{"formula": "otherwise H-terminated Ge(110)", "case": "reaction H2Se(g) → SeH* + H* (dissociative adsorption) at two bonded surface atoms (bare Ge and bare Ge), 1.36 nm² cell", "xc": "HSE06-D3(BJ)//r2SCAN+rVV10 with a CCSD(T) cluster correction", "remark": "not checked against measurements", "reactant adsorption energy (negative if bound) [eV]": -0.75, "product energy referenced to the separated reactants [eV]": -2.15}
{"formula": "methylated amorphous SiO2 (a model of SiOCH), with 2.8 Si-CH3 and 1.4 OH per nm²", "case": "reaction O-H* + Ru(EtCp)2 → O-Ru(EtCp)* + EtCpH (Ru(EtCp)2 = bis(ethylcyclopentadienyl)ruthenium) at a full inhibitor layer of methanesulfonic acid (bound by MeSO3H + OH* → CH3SO3* + H2O; 0.7 per nm²), 1.45 nm² cell", "xc": "ωB97M-V//r2SCAN+rVV10", "remark": "not checked against measurements; one patch of a glass that a learned potential made; the slab may have a lower form", "ΔE‡ relative to the separated reactants [eV]": 2.02, "activation barrier relative to the adsorbed state [eV]": 2.78, "change in transition-state energy due to the inhibitor (inhibited − uninhibited, most favorable site on each) [eV]": 0.58, "reaction energy before product desorption, relative to the separated reactants [eV]": 1.12, "reaction energy from the separated reactants to the separated products [eV]": 2.38}
{"formula": "glassy InGaZnO4", "case": "O atom (bonded to 2 In, 1 Ga and 1 Zn; 3.29 Å from the defect) at interstitial H (charge -1; as H on metal; nearest metals In at 1.8 Å, In at 1.9 Å, Ga at 3.1 Å, Ga at 3.2 Å and Zn at 3.4 Å)", "xc": "r2SCAN meta-GGA", "remark": "not checked against measurements; a learned potential made the glass; usually not the lowest form at this charge; includes a lasting rearrangement of the glass; without the cell's charged background, about 0.2 eV higher per unit of positive charge; with the core hole its sign may differ", "initial-state O 1s core-level binding energy shift relative to the O average in the defect-free film [eV]": 0.57, "initial-state O 1s core-level binding energy shift relative to the same atom in the defect-free structure [eV]": 0.13}
{"formula": "single gas-phase pair of neutral S and Ti atoms", "case": "lowest electronic state found, relative to the separate atoms", "xc": "scalar-relativistic ωB97M-V", "remark": "not checked against measurements", "interaction energy at a separation of 0.45 Å [eV]": 1041.5, "interaction energy at a separation of 0.5 Å [eV]": 781.0, "interaction energy at a separation of 0.6 Å [eV]": 468.2, "interaction energy at a separation of 0.7 Å [eV]": 299.2, "interaction energy at a separation of 0.8 Å [eV]": 187.2, "interaction energy at a separation of 0.9 Å [eV]": 114.2}
{"formula": "titanium nitride", "sg": "Fm-3m, cubic", "case": "H_i migration, no tunneling, under 1 bar of H2, as if the solution stayed dilute and no compound formed", "xc": "r2SCAN+rVV10 + harmonic transition-state theory on rescaled r2SCAN geometries and vibrations", "remark": "not checked against measurements", "log₁₀[Φ/(atoms m⁻¹ s⁻¹)] at 100 °C": -19.6, "log₁₀[Φ/(atoms m⁻¹ s⁻¹)] at 400 °C": -2.3, "log₁₀[Φ/(atoms m⁻¹ s⁻¹)] at 800 °C": 5.7}
{"formula": "gaseous CHCl⁻", "case": "doublet, anion of: chloromethylene", "xc": "ωB97X-D3(BJ)", "zero-point energy [eV]": 0.276}
{"formula": "gallium nitride", "sg": "F-43m, cubic", "case": "(111) extrinsic stacking fault", "xc": "PBEsol on r2SCAN geometries", "remark": "not checked against measurements", "fault energy per unit area [mJ/m²]": -47.4}
{"formula": "gas-phase reaction ZnMe(OiPr) → ZnMe(OH) + propene", "xc": "transition-state theory on CCSD(T)//PBE0-D3(BJ)", "remark": "not checked against measurements", "log10(k∞/s⁻¹) at 200 °C": -14.8, "log10(k∞/s⁻¹) at 300 °C": -9.7, "log10(k∞/s⁻¹) at 400 °C": -6.1}
{"formula": "Er-doped tetragonal (P42/nmc) Hf0.5Zr0.5O2 with Er on 6.25% of cation sites and compensating vacancies on 1.56% of O sites", "case": "clamped to the polar phase's (001) plane at +2% biaxial strain, in its own lowest orientation, one quasi-random Hf15Zr15Er2O63 cell", "xc": "r2SCAN+rVV10", "remark": "not checked against measurements; the tetragonal cell is distorted, and is tetragonal only on average", "mean optical dielectric constant": 4.60}
{"formula": "β-Si3N4(0001) with 6.0 OH and 6.0 NH per nm², carrying the product of O-H* + MoOF4 → O-MoOF3* + HF", "case": "H2 adsorbed, 1.50 nm² cell", "xc": "HSE06-D3(BJ)//r2SCAN+rVV10", "remark": "not checked against measurements; the precursor's own reaction is doubtful; the slab has a lower form", "adsorption energy for molecular (undissociated) adsorption, negative if favorable [eV]": -0.12}
{"formula": "polar orthorhombic (Pca21) Hf0.5Zr0.5O2 with V on 12.5% of the cation sites and compensating vacancies on 3.12% of the cation sites", "case": "stress-free, one quasi-random Zr14Hf13V4O64 cell, uniform polarization reversal with the polar and spacer layers swapping roles", "xc": "r2SCAN+rVV10", "volume per cation at the transition state [Å3]": 33.52, "calculated band gap (at the transition state) [eV]": 2.0}
{"formula": "amorphous In-Ga-Zn-O (In:Ga:Zn = 4:2:3)", "case": "O atom (bonded to 3 In and 1 Zn; 3.00 Å from the defect) at an O vacancy (charge +2; the missing O was bonded to 2 In and 1 Ga; nearest metals In at 2.3 Å, In at 2.3 Å, Ga at 2.4 Å, Zn at 2.6 Å and Zn at 3.4 Å)", "xc": "r2SCAN meta-GGA", "remark": "such values missed their lab check; a learned potential made the glass", "nuclear quadrupole coupling constant C_Q of ¹⁷O [MHz]": -2.78, "EFG tensor asymmetry": 0.62}
{"formula": "the reactant complex of the gas-phase insertion MoH2Cp2 + SiCl2 → MoH(SiHCl2)Cp2", "case": "singlet", "xc": "ωB97M-V//ωB97X-D3(BJ)", "remark": "not checked against measurements", "298 K enthalpy referenced to the isolated reactants [kJ mol⁻¹]": -63.8}
{"formula": "SF6 adsorbed on bare monoclinic HfO2(-111)", "case": "coverage 0.76 per nm², intact", "xc": "r2SCAN+rVV10", "shortest F(adsorbate)-Hf(surface) bond length [angstrom]": 2.63, "largest S-F bond length change, adsorbed minus free molecule [angstrom]": 0.028}
{"formula": "third transition state in the aqueous cleavage of the Si-N bond of Si(NH2)2(OH)-NHSiH3 (a cluster model of silicon nitride) by H2O2 (keeping its O-O bond)", "case": "3 further explicit waters, etchant at 1 mol/L, associative path; at this point: H transfer", "xc": "ωB97M-V/SMD//B3LYP-D4", "Si(central)–N(leaving) Wiberg index": 0.42, "net atomic charge of the silicon centre from intrinsic atomic orbitals [e]": 1.76, "leaving N atom charge (IAO) [e]": -0.94}
{"formula": "single gas-phase pair of neutral Br and Lu atoms", "case": "lowest electronic state found, head-on collision, by centre-of-mass energy", "xc": "scalar-relativistic ωB97M-V", "remark": "not checked against measurements", "closest-approach distance at 1 eV [angstrom]": 1.874, "closest-approach distance at 3 eV [angstrom]": 1.811, "closest-approach distance at 10 eV [angstrom]": 1.663, "closest-approach distance at 30 eV [angstrom]": 1.448, "closest-approach distance at 100 eV [angstrom]": 1.162, "closest-approach distance at 300 eV [angstrom]": 0.912}